## AlAu2Ti5 (I4/mmm, No. 139)
DFT (r2SCAN) results
lattice parameter a: 4.046 Å
length of lattice vector c: 16.30 Å

## orthorhombic FeBiO3, (100) surface plane, t_film = 11.1 Å
DFT (r2SCAN) results
remark: not the ground state; doubtful: the result may have an error that comes from the set-up or the analysis
largest atomic spin magnetic moment: 4.058 μB

## La2Pt3NiIn2 (P3m1), (11-20) surface, 6.9 Å film
HISS results
electronic density of states near the Fermi level (within about 0.2 eV): 0.394 states/eV per atom

## AgIrRu6 (P4/mmm, No. 123)
BLYP results
electronic density of states near the Fermi level (within about 0.4 eV): 1.208 states/eV per atom

## Mn6ZrGe6 (P6/mmm, No. 191), (10-11) surface plane, t_film = 11.5 Å
DFT (PBEsol) results
electronic density of states near the Fermi level (within about 0.2 eV): 0.585 states/eV per atom
spin polarization near the Fermi level: 3.18 %
largest atomic spin magnetic moment: 2.793 μB

## NiSr2RaO5 (Immm, No. 71)
hybrid DFT (HSE06) results
largest atomic spin magnetic moment: 0.013 μB

## Pd5Co (Cmmm, No. 65), (100) surface plane, t_film = 3.8 Å
DFT (r2SCAN) results
surface energy per unit area: 1.7 J m⁻²

## TlMgO6I (P312, No. 149), neutral Tl_i, 27-atom supercell
hybrid DFT (HSE06) results
calculated widest gap in the density of states around EF: 0.249 eV
calculated highest occupied to lowest unoccupied eigenvalue gap: 0.000 eV

## ordered W0.625Mo0.375 (P4/mmm, No. 123), (110) surface plane, t_film = 11.1 Å
DFT (r2SCAN) results
average distance from each atom to its closest neighbor: 2.676 Å
z_max − z_min of the slab's atomic positions: 8.829 Å
shortest interatomic contact: 2.648 Å

## Ti4C (R-3m, No. 166), (10-11) surface plane, t_film = 7.7 Å
r2SCAN+D3(BJ)-ATM results
calculated bandgap: 0.0 eV

## HfN (P63/mmc)
HISS results
electronic density of states near the Fermi level (within about 0.4 eV): 0.087 states/eV per atom

## Au3Ag7 (P-1), Ni substituting for Au (next to 10 Ag and 2 Au), 1 in 9
DFT (r2SCAN) results
electronic density of states near the Fermi level (within about 0.4 eV): 0.278 states/eV per atom

## Y5Ge3 (P6_3/mcm, No. 193), La_Y (8-fold site), 1-in-20 replacement
DFT (PBEsol) results
electronic density of states near the Fermi level (within about 0.4 eV): 0.652 states/eV per atom

## MoAl2O6 (P4_2/mnm, No. 136), (001) surface plane, t_film = 8.6 Å
DFT (r2SCAN) results
surface energy per unit area: 1.5 J m⁻²

## Pb2KRbI6 (R3, No. 146)
DFT-LDA results
calculated widest gap in the density of states around EF: 1.880 eV
calculated highest occupied to lowest unoccupied eigenvalue gap: 1.880 eV

## β-WP2
SG4 results
electronic density of states near the Fermi level (within about 0.4 eV): 0.182 states/eV per atom

## RhScGe (Pnma, No. 62)
PBEsol+DMFT results
long-time d-shell moment in the paramagnet (maximum over sites): 0.007 μB
largest instantaneous d-electron local moment: 1.192 μB
quasiparticle mass enhancement: 1.034

## Ga4Al3Sb7 (P1)
DFT (r2SCAN) results
lattice parameter a: 6.152 Å
unit-cell parameter b: 7.532 Å
length of lattice vector c: 9.727 Å

## Ni2Se3 (R-3, No. 148)
MACE-MPA-0 (machine-learned potential) results
ΔEf: -0.3 eV atom⁻¹

## Hg2CdS2Se (C2, No. 5), Sb_Se, 1-in-4 replacement
MACE-MPA-0+D3(BJ) (machine-learned potential) results
energy of substitution: 1.0 eV

## AlCuRh14 (P4/mmm, No. 123)
hybrid DFT (HSE06) results
electronic density of states near the Fermi level (within about 0.4 eV): 0.819 states/eV per atom

## Pd2B (Pnnm, No. 58), (010) surface plane, t_film = 12.7 Å
SG4 results
calculated bandgap: 0.0 eV

## IrFe4, (110) surface slab, parent-cubic {310} orientation, with a thickness of about 9 Å
DFT (r2SCAN) results
net spin moment: 2.6 Bohr magnetons per atom

## Heusler AlCo2Ta
OFR2 results
calculated bandgap: 0.0 eV

## IrCr5 (P4/mmm, No. 123), (110) surface plane, t_film = 8.0 Å
SOGGA results
remark: doubtful: it includes the strain energy of another functional's geometry
surface energy per unit area: 3.5 J m⁻²

## In2ZnLa3 (P-3m1, No. 164), (10-10) surface plane, t_film = 14.1 Å
r2SCAN+D3(BJ)+SOC results
electronic density of states near the Fermi level (within about 0.2 eV): 0.859 states/eV per atom

## GaYCO (C2/m, No. 12)
DFT (r2SCAN) results
hole effective mass mh* harmonically averaged over directions: 0.290 m_0

## ordered PdIn0.75Al0.25 (P4/mmm, No. 123), Cd_In (next to 1 Al, 5 In and 8 Pd), 1-in-12 replacement
hybrid DFT (HSE06) results
energy of substitution: 0.1 eV

## Nb3TiCN3 (R3m, No. 160), (11-20) surface plane, t_film = 6.2 Å
HSE03 results
remark: doubtful: it includes the strain energy of another functional's geometry
surface energy per unit area: 2.7 J m⁻²

## MoW3SSe7 (Pm, No. 6), Bi_Se (site 6 of 7), 1-in-14 replacement
rVV10 results
energy of substitution: 2.1 eV

## NiAu4Ag (P4/mmm), neutral He interstitial, 24-atom cell
DFT (r2SCAN) results
electronic density of states near the Fermi level (within about 0.4 eV): 0.568 states/eV per atom

## In2SnBi2 (C2/m), Mg substituting for In (2-fold site), 1 in 12
DFT (PBEsol) results
lattice parameter a: 9.461 Å
unit-cell parameter b: 5.602 Å
length of lattice vector c: 11.42 Å
average distance from the dopant site to its 2 nearest neighbors: 3.047 Å
relative variation of the volume per atom: -0.413 %